Simulation summary

Formula & Space group & System & Method & Remark & Result \\
\hline
amorphous gallium zinc oxide with an atomic Ga:Zn ratio of 1:1 & - & O atom (neighbours Ga at 1.82 Å (which has 4 O), Zn at 1.89 Å (3 O), Ga at 1.91 Å (4 O); 2.81 Å from the defect) at an O vacancy (charge 0; the missing O was bonded to 2 Ga and 1 Zn; nearest metals Zn at 1.4 Å, Ga at 1.7 Å, Ga at 3.0 Å, Ga at 3.1 Å and Ga at 3.4 Å), smeared by 1 eV, energy axis anchored to the peak position measured for ZnO & r2SCAN with a full core hole & not checked against measurements; a learned potential made the glass & absolute height of the 1st of 4 peaks in the oxygen K-edge absorption spectrum 0.84 Mb; O K-edge absorption cross section at the 2nd of 4 peaks 0.93 Mb; absolute height of the 3rd of 4 oxygen K-edge absorption peaks 1.05 Mb; O K-edge XAS peak cross-section (peak 4 of 4) 0.38 Mb \\
HfZrO4 & Pc & vacancy of O next to a vacancy of O, on the O site with 2 Hf + 2 Zr neighbours at a mean 2.19 Å and the O site with 2 Hf + 2 Zr neighbours at a mean 2.19 Å, net spin 1 μB at charge +1 and 0 μB at charge 0, in a metastable form at charge +1 & HISS & such values missed their lab check & vertical PL energy, conduction band electron captured by the defect at q = +1 1.09 eV; vertical absorption energy for exciting an electron from the defect at charge 0 to the conduction band 2.75 eV \\
the gas-phase protolysis Zr(OH)2Cl2 + H2O → Zr(OH)3Cl + HCl & - & - & ωB97M-V//ωB97X-D3(BJ) & this method missed its lab check on transition metals' reaction enthalpies & ΔH_r(T = 298 K) 27.2 kJ mol⁻¹; free enthalpy of reaction Δ_rG at 100 °C and 1 bar 25.2 kJ mol⁻¹; free enthalpy of reaction Δ_rG at 200 °C and 1 bar 24.4 kJ mol⁻¹; free enthalpy of reaction Δ_rG at 300 °C and 1 bar 23.5 kJ mol⁻¹; free enthalpy of reaction Δ_rG at 400 °C and 1 bar 22.5 kJ mol⁻¹ \\
beta-silicon nitride & P63/m & P_Si–Hf_Si pair, charge +1, atom: Hf with 5 N at 1.98 to 2.78 Å, part of the defect & r2SCAN ΔSCF & such values missed their lab check, which had only other elements; the frozen core may make Hf's shifts 10 to 20% too large & Hf 4f core-level shift with respect to Hf_Si in the 0 charge state 0.66 eV; initial-state contribution to the Hf 4f core-level shift relative to substitutional Hf on the Si site in charge state 0 0.68 eV; final-state relaxation contribution to the Hf 4f BE shift (reference: Hf on the Si sublattice at charge 0) -0.02 eV \\
B1 magnesium oxide & - & point defect Na_Mg, charge 0, spin 1/2, about Cs symmetry, nucleus: O with 5 Mg at 2.02 to 2.12 Å and 1 Na at 2.21 Å, 3.09 Å from the atom with the most spin, mean of 2 alike & r2SCAN on HSE06 geometries & HSE06, which gave the structure, may spread the hole too far; its structure isn't quite that of the measured centre & ¹⁷O C_Q 1.53 MHz; spin-up minus spin-down electron count in the atom's Voronoi cell 0.041 electrons \\
amorphous indium gallium oxide with an atomic In:Ga ratio of 1:1 & - & In atom (neighbours O at 2.00, 2.03, 2.06 and 2.09 Å; nearest metal Ga at 3.23 Å; 2.26 Å from the defect) at an O vacancy (charge +2; the missing O was bonded to 3 In and 1 Ga; nearest metals In at 2.3 Å, Ga at 2.4 Å, In at 2.6 Å, In at 2.8 Å and In at 3.8 Å) & r2SCAN ΔSCF & not checked against measurements; a learned potential made the glass; without the cell's charged background, about 0.2 eV higher per unit of positive charge & In 3d core-level binding energy shift relative to the In average in the defect-free film 0.55 eV \\
aqueous cleavage of the Ge-O bond of Ge(GeH3)2(OH)-OGeH3 (a cluster model of germanium's native oxide) by F⁻ & - & 3 extra explicit H2O, [etchant] = 1 M, associative pathway & ωB97M-V/SMD//B3LYP-D4 & this method missed its lab check; the change with temperature is unreliable & Gibbs energy of activation at 80 °C taken as the largest increase from the reactants or any preceding minimum 89.2 kJ mol⁻¹; lg(k/s⁻¹) per bond from Eyring theory at 80 °C and c(etchant) = 1 mol/L -0.3 \\
corundum (alumina) & - & N_O–Mg_Al pair, charge +2, atom: N with 2 O at 1.49 to 1.50 Å, 2 Al at 2.09 to 2.20 Å and 1 Mg at 2.13 Å, part of the defect & DFT-r2SCAN & - & net Bader charge on N in the ground state -0.43 e \\
Pd interstitial in a-HfO2 & - & q = +2 e, Fermi level in mid-gap, arithmetic mean over the global-minimum sites of the cells & r2SCAN+rVV10 on r2SCAN geometries & not checked against measurements; a learned potential made the glass; the glass settled further in some cells & solution energy relative to bulk Pd 2.40 eV; dissolution energy with respect to a free Pd atom -2.04 eV \\
N2H4* dissociation to NH2NH* + H* on PF3/Ru(0001) with 2.9 PF3 species/nm² & - & cell cross-section 1.02 nm^2 & optB88-vdW//rev-vdW-DF2 & not checked against measurements & reaction energy relative to isolated adsorbed species, without coadsorbate interactions -0.51 eV \\
amorphous InGaZnO4 of low density (5.53 g/cm³) & - & O atom (bonded to 1 In, 1 Ga and 1 Zn; to 2 In and 1 Zn without the defect; 3.59 Å from the defect) at an O vacancy holding one H (charge -1; as H on metal; the missing O was bonded to 3 In and 1 Zn; nearest metals Zn at 2.1 Å, In at 2.3 Å, In at 2.5 Å, In at 2.5 Å and In at 2.8 Å) & DFT-r2SCAN & not checked against measurements; a learned potential made the glass; it may ionize in a larger cell; metals trap two of the electrons, and in HSE06 such forms are almost never as stable as charge +1; without the cell's charged background, about 0.2 eV higher per unit of positive charge; with the core hole its sign may differ & O 1s XPS binding energy shift (initial-state approximation) referenced to the mean of all O sites in the defect-free film -0.67 eV; change in the atom's initial-state O 1s binding energy on introducing the defect -0.20 eV \\
amorphous gallium zinc oxide with an atomic Ga:Zn ratio of 5:1 & - & O atom (bonded to 2 Ga and 2 Zn; 2.69 Å from the defect) at an O vacancy holding one H (charge +1; as H on metal; the missing O was bonded to 3 Ga; nearest metals Ga at 1.9 Å, Ga at 2.0 Å, Ga at 2.3 Å, Ga at 3.4 Å and Ga at 3.4 Å) & DFT-r2SCAN & such values missed their lab check; a learned potential made the glass & ¹⁷O QCC (C_Q) -2.39 MHz; quadrupolar asymmetry parameter η_Q 0.72 \\
cuprite (cuprous oxide) & - & point defect H_i, charge +1, Cs symmetry, atom: the defect's H, with 1 O as neighbours & DFT-r2SCAN & the structure may be metastable in r2SCAN & H···A distance (A = nearest acceptor faced by O–H, here O) 2.15 Å; oxygen–oxygen distance from the donor to the closest acceptor that its O–H bond points towards 3.13 Å; ∠O–H···O (nearest acceptor faced by O–H) 173 deg \\
Al3Sc & Pm-3m & dissolved Sb, rich limits set by the pure elements or spontaneous vacancies, ignoring other compounds & DFT-r2SCAN & this method missed its lab check & equilibrium activation energy Q for diffusion via Al vacancies in the Al-rich limit, measured from its lowest-energy site 2.23 eV; equilibrium activation energy Q for diffusion via Al vacancies in the Sc-rich limit, measured from its lowest-energy site 1.58 eV \\
Si & Fd-3m & interstitial H at the 90° Shockley partial, Burgers vector 1/6⟨112⟩, line along ⟨110⟩, glide plane (111), core structure: glide set, with the single-period reconstruction, one defect per 15.4 Å of line & DFT-r2SCAN & - & shortest bond length of H at the dislocation core in the 0 charge state 1.49 Å; q_Löwdin(H) at the dislocation core, defect charge q = 0 -0.08 e; Hirshfeld moment on the H atom at the dislocation core (q = 0) 0.02 μB; distance r from the core center, most stable site, charge state 0 0.2 Å; ΔV/V (Voronoi) of its most favorable site in the clean core (q = 0) -0.7 % \\
sinoite (disilicon dinitride oxide) & - & N_O–N_O pair, charge +1, spin 1/2, about Cs symmetry, nucleus: Si with 4 N at 1.69 to 1.84 Å, 1.84 Å from the atom with the most spin, mean of 2 alike & r2SCAN on HSE06 geometries & the isotropic part lacks core polarization & ²⁹Si isotropic hyperfine coupling constant 17.4 MHz; anisotropic part b of the silicon-29 hyperfine interaction (where A∥ = a + 2b) 0.62 MHz \\
cyclo[CH2CH2CH2CHCH]* ⟶ cyclo[CH2CH2CHCHCH]* + H* on NiAl(100) with Al termination & - & - & harmonic transition-state theory on RPBE//rev-vdW-DF2 & - & log10 of the forward rate coefficient in s⁻¹ at 200 °C 3.9; log10 of the forward rate coefficient in s⁻¹ at 300 °C 5.5; log10 of the forward rate coefficient in s⁻¹ at 400 °C 6.6; log10 of the reverse rate coefficient in s⁻¹ per surface site at 300 °C, for unit coverages of the reacting species 3.6; log₁₀ of the surface reaction probability per collision from the gas phase at 300 °C -5.0 \\
low-cristobalite SiO2(101) (single-silanol coverage: 4.9 nm⁻²) & - & band of the bend of OH bonded to Si (the higher in wavenumber of 2 such; one mode per cell) at the reacting site before the step O-Ru(C5H5)* + HCOOH → O-Ru(O2CH)* + CpH (earlier: RuCp2 binds at O-H and loses Cp as CpH), supercell cross-section 1.6 nm² & DFT-PBEsol & such values missed their lab check in r2SCAN+rVV10 & harmonic vibrational wavenumber ν̃ 1052 cm⁻¹ \\
bare Ir(111) substrate & - & ordered monolayer of the sulfonic acid C4H10O3S (R-SO3H → RSO3* + ½ H2, R = butyl), coverage 3.93 molecules nm⁻², 1 per surface cell & rev-vdW-DF2 & not checked against measurements; a thicker slab probably binds a little more strongly & monolayer formation energy per molecule from the uncoated substrate and the vapor (negative values favorable) -1.19 eV; reaction energy per unit area relative to the uncoated surface and gas-phase molecules (negative = favorable) -4.7 eV/nm² \\
a free-standing (111) film of 6 cation layers cut from polar orthorhombic (Pca21) ZrO2 & - & polar axis c, with 1 × (OH⁻ added on the positive face and H⁺ added on the negative face), doped with 1 Sr for Zr and 1 O vacancy per 46 Å² cell, dopants in the middle layers & r2SCAN on r2SCAN+rVV10 geometries & not checked against measurements; the doped film is only metastable; sensitive to the arrangement of H; its sign can depend on which middle layer the dopants took & doping-induced change in the vacuum level difference (positive polar surface minus negative polar surface) 0.12 eV \\
cubic AlAs (aluminum arsenide) & F-43m & Si_As at the As core of the 30° Shockley partial dislocation, Burgers vector 1/6⟨112⟩, line along ⟨110⟩, glide plane (111), core structure: glide set, with its core atoms paired along the line, one defect per 16.1 Å of line & DFT-r2SCAN & - & shortest bond length of Si at the dislocation core in the -1 charge state 2.38 Å; q_Löwdin(Si) at the dislocation core, defect charge q = -1 -0.19 e; distance r from the core center, most stable site, charge state -1 0.9 Å; ΔV/V (Voronoi) of its most favorable site in the clean core (q = -1) 5.5 % \\
4H-silicon carbide & - & C_i–S_C pair, at a hexagonal (h) C lattice site, total spin moment 0 μB in the +2 charge state and 1 μB in the +1 charge state & DFT-HSE06 & it has rearranged away from the named sites; the pair isn't bound at some charges; the carrier changes its orbital on the way; such barriers missed their lab check, and real ones can be far lower & classical hole capture barrier at charge +1 from the configuration coordinate diagram 0.10 eV; Marcus hole-capture barrier, q = +1 0.08 eV \\
elementary step Ta(CH3)2(NH)Cl(ad) → Ta(CH3)2Cl(ad) + NH(ad) on ε-TaN(10-11) terminated by N atoms & - & - & harmonic transition-state theory on r2SCAN+rVV10//rev-vdW-DF2 & the same calculation in rev-vdW-DF2 missed its lab check on barriers & log10 of the forward rate coefficient in s⁻¹ at 200 °C 4.2; log10 of the forward rate coefficient in s⁻¹ at 300 °C 5.7; log10 of the forward rate coefficient in s⁻¹ at 400 °C 6.7; log10 of the reverse rate coefficient in s⁻¹ per surface site at 300 °C, for unit coverages of the reacting species 8.0 \\
monoclinic zirconia & P21/c & La_Zr–Ga_Zr pair, charge -1, spin 1/2, about C1 symmetry, nucleus: O with 1 Ga at 1.93 Å, 1 O at 2.12 Å, 1 Zr at 2.13 Å and 1 La at 2.48 Å, 2.12 Å from the atom with the most spin & DFT-HSE06 & this charge is never the stable one; the sign means little, as η is near 1 & ¹⁷O C_Q 6.83 MHz; electric field gradient asymmetry parameter 0.94 \\
gas-phase reaction Ru(CH2CHCHCH2)(C6H5C2H5) + F ⟶ Ru(cyclo[C(CHCH3)CHCHCHCHCH])(CH2CHCHCH2) + HF, an abstraction & - & PhEt: ethylbenzene & r2SCAN-D4//ωB97X-D3(BJ) & the same calculation in ωB97M-V missed its lab check on transition metals' reaction enthalpies & ΔH_r(T = 298 K) -205.9 kJ mol⁻¹ \\
Nb2O5 in non-crystalline form & - & reaction Nb-O + NH3 → Nb-NH2 + H-O of one molecule with one Nb-O bond, single 3.39 Å bond picked for low TS energy, attacked Nb 5-fold coordinated by O, leaving O 2-fold coordinated by Nb with its other bonds at 113° and 134° to this one & transition-state theory on r2SCAN+rVV10 & not checked against measurements; a learned potential made the glass; other bonds change too; the search is unsure in glasses with a metal; the attacked bond doesn't fully break; counted from a lower form of the glass; no tunnelling or back reaction & log₁₀ k_eff (effective rate per bond in s⁻¹, equilibrium with 1 bar gas, 400 °C) 5.3; log₁₀ k_eff (effective rate per bond in s⁻¹, equilibrium with 1 bar gas, 900 °C) 5.2 \\
scission of the germanium–oxygen bond in Ge(OH)3-OSiH3 (a molecular model for the oxide of SiGe) by HF in water & - & 2 extra explicit H2O, [etchant] = 1 M, associative pathway & r2SCAN-D4/SMD//B3LYP-D4 & this method missed its lab check; in ωB97M-V/SMD it lies below a neighboring minimum, so is no barrier from that side & ΔG of TS2 vs. separated reactants (H transfer, 25 °C) 8.7 kJ mol⁻¹ \\
orthorhombic TiSi2 (titanium disilicide) & Fddd & interstitial osmium (Os_i) diffusion, lattice parameters a < b < c & DFT-r2SCAN & - & Q_Bader(Os), lowest-energy state -2.76 e; magnetic moment of Os in the lowest-energy state 0 μB; ΔV_rel (ground state) 27.4 Å³; shortest Os-Si distance in the lowest-energy state 2.23 Å; shortest Os-Ti distance in the lowest-energy state 2.58 Å \\
zinc-blende gallium antimonide & F-43m & point defect Te_Sb, lowest-energy configuration for each charge state & DFT-r2SCAN & not checked against measurements & principal value of the isotropic elastic dipole tensor, P, for q = +1 and E_F = E_VBM (positive = expansive) 2.2 eV \\
gaseous Te(NH2)2 & - & name: diamidotellurium & binary-encounter-Bethe (BEB) theory on G0W0 levels//ωB97X-D3(BJ) & not checked against measurements & electron ionization (EI) cross-section peak energy 64 eV \\
oxidative addition of CH3OH to Rh(C2H4)2(acac) in the gas phase, giving RhH(C2H4)2(CH3O)(acac) & - & acac: acetylacetonate & PW6B95-D3(BJ)//ωB97X-D3(BJ) & the same calculation in ωB97M-V missed its lab check on transition metals' reaction enthalpies & ΔH_r(T = 298 K) 101.0 kJ mol⁻¹ \\
CuAu-I ordered In0.5Ga0.5As & - & point defect Ru_Ga, spin-polarized, total moment 0 μB at charge state +1 and 1 μB at charge state 0 & DFT-HSE06 & - & transition level ε(0/+) measured from the VBM 0.46 eV; transition level ε(0/+) measured down from the CBM 0.17 eV \\